At the r²SCAN level, Ni2GaAs [Pmn2_1] (spin-restricted) shows an E_f of -0.33 eV atom⁻¹.

According to r²SCAN, CdZn(SCN)4 [I-4] has an E_f of 0.01 eV atom⁻¹.

According to r2SCAN+rVV10, KNaBe2F6 [P1] has an E_f of -3.36 eV atom⁻¹.

According to r²SCAN, TaW2MoB4 [Pmm2] has an E_f of -0.54 eV atom⁻¹.

At the r²SCAN level, NaVO3 [R3m] shows an E_f of -2.43 eV atom⁻¹. Measurements on NaVO3 (monoclinic, C2/c) find a formation enthalpy of -1147 kJ/mol, or -2.378 eV/atom (298 K).

At the r²SCAN level, Mg2Ti3O8 [C2/m] shows an E_f of -3.20 eV atom⁻¹.

At the r2SCAN+U level, Li2CoCrO4 [P2/m] shows an E_f of -2.04 eV atom⁻¹.

According to r²SCAN, Ba2HfTiO6 [P4mm] has an E_f of -3.53 eV atom⁻¹.

According to PBEsol, TiVSi4 [F222] has an E_f of -0.61 eV atom⁻¹.

According to HSE06+D3, LiZrCl4 [P2/m] has an E_f of -2.02 eV atom⁻¹.

According to r²SCAN, PtCuBe4 [F-43m] has an E_f of -0.42 eV atom⁻¹.

At the r²SCAN level, antiperovskite Mn3ZnN [Pm-3m] shows an E_f of -0.38 eV atom⁻¹.